Simulation summary

Within HSE06@PBE, a (0001)-oriented surface of SnO2 (P3121) (6.3 Å thick layer) is found to have an EA of 6.2 eV. In experiments on SnO2 (phase not stated), the electron affinity is 4.3 eV (conduction band minimum relative to vacuum).
A (11-20)-oriented surface of Hg2ZnS2Se (P3m1) (8.3 Å thick layer) was studied in HSEsol, where its EA equals 4.5 eV.
A (010)-oriented surface of In2GaSb2As (Imm2) (13.3 Å thick layer) was studied in HSEsol, where its EA equals 4.2 eV.
Within HSE, the (11-20) surface of Al2AsSb (R3m) (12.6 Å film) is found to have an EA of 4.1 eV.
A freestanding sheet of WSSe (P-3m1) (number of layers: 1) was studied in r²SCAN (remark: doubtful), where its EA equals 4.0 eV.
Within GGA-PBE, a (100)-oriented surface of ferroelectric orthorhombic HfO2 (7.9 Å thick layer) is found to have an EA of 3.0 eV. In experiments on HfO2 (phase not stated), the electron affinity is 2.7 eV.
A (100)-oriented surface of InAlO3 (C2/m) (12.6 Å thick layer) was studied in GGA-PBE, where its EA equals 4.1 eV.
A (11-20)-oriented surface of AlBN2 (P3m1) (5.7 Å thick layer) was studied in GGA-PBEsol, where its EA equals 2.8 eV.
A freestanding sheet of Zr2Se3S (Cm) (2-layer slab) was studied in optB86b-vdW, where its EA equals 5.4 eV.
A (11-20)-oriented surface of In2CO (R3m) (3.7 Å thick layer) was studied in GGA-PBE, where its EA equals 4.6 eV.
Within r²SCAN, a (110)-oriented surface of cubic AlSb (8.8 Å thick layer) is found to have an EA of 4.1 eV. Experiment gives the (110) surface of AlSb (F-43m) an electron affinity of 3.65 eV (single crystal, (110) face, photoelectric threshold minus gap).
Within GGA-PBEsol, a (10-10)-oriented surface of Ga3AlIn2N6 (P31m) (9.9 Å thick layer) is found to have an EA of 4.2 eV.
A freestanding sheet of 1T-SnSe2 (3-layer slab) was studied in DFT-LDA, where its EA equals 5.4 eV. Experiment gives SnSe2 (P-3m1) an electron affinity of 5.18 eV (n-type).
Within HSE06@PBE, a freestanding sheet of MoSSe (P-3m1) (number of layers: 1) (remark: doubtful) is found to have an EA of 3.9 eV.
A Ta-on-Nb substitution in a sheet of NbReS4 (25% Ta doping) was studied in HSE06@PBE, where its EA equals 4.1 eV.
Within PW91, a (11-20)-oriented surface of α-GeTe (R3m) (8.3 Å thick layer) is found to have an EA of 4.1 eV. Experimentally, GeTe (R3m) has an electron affinity of 4.2 eV (2e+20 carriers per cm³, from Al-Al2O3-GeTe junction, tunnelling).
Within HSE06@PBE, a (010)-oriented surface of GeSi2N4 (P21/m) (4.5 Å thick layer) is found to have an EA of 4.9 eV.
Within GGA-PBE, a (001)-oriented surface of ScAlO3 perovskite (Pnma) (7.5 Å thick layer) is found to have an EA of 2.8 eV.
Within GGA-PBEsol, the (10-11) surface of GeBi2Se2Te2 (R-3m) (3.6 Å film) is found to have an EA of 4.2 eV.
A (110)-oriented film of ZnSe (roughly 8 Å in thickness, outermost Se sites occupied by S) was studied in DFT-LDA, where its EA equals 4.2 eV.
A (100)-oriented surface of MgSiO3 (C2/m) (10.4 Å thick layer) was studied in GGA-PBE, where its EA equals 3.4 eV.
A (10-10)-oriented surface of YLiSi (P-62m) (6.0 Å thick layer) was studied in optB88-vdW, where its EA equals 3.0 eV.
Within PBE+D3(BJ), a freestanding sheet of Ga2TeSe (P3m1) (3-layer slab) (remark: doubtful) is found to have an EA of 3.9 eV.
A (100)-oriented surface of tetragonal SrHfO3 (I4/mcm) (5.7 Å thick layer) was studied in GGA-PBEsol, where its EA equals 1.7 eV.
Within GGA-PBE, the (100) surface of Sr2CoReO6 (I4/m) (11.2 Å film) (remark: not the ground state; doubtful) is found to have an EA of 4.0 eV.
Within DFT-LDA, a (010)-oriented surface of α-V2O5 (Pmmn) (5.8 Å thick layer) is found to have an EA of 5.5 eV. As measured, V2O5 (Pmmn) has an electron affinity of 6.46 eV.
Within HSE, a (010)-oriented surface of Al4P3As (Cm) (9.8 Å thick layer) is found to have an EA of 4.5 eV.
Within GGA-PBE, the (110) surface of zinc-blende InSb (F-43m) (13.9 Å film) is found to have an EA of 4.0 eV. Measurements on it find an electron affinity of 4.59 eV (single crystal, (110) face, photoelectric threshold minus gap).
A (001)-oriented surface of SiGe (Pmma) (16.5 Å thick hydrogen-passivated film) was studied in HSE06@PBE, where its EA equals 3.5 eV.
Within PBEsol+D3, a (11-20)-oriented surface of InAlN2 (R3m) (10.0 Å thick layer) is found to have an EA of 4.3 eV.
The (11-20) surface of Ga2CO (R3m) (9.9 Å film) was studied in r²SCAN, where its EA equals 4.4 eV.
A sheet of In6TeSSe4 (Cm) (2 layers) was studied in PBEsol+D3(BJ) (remark: doubtful), where its EA equals 4.3 eV.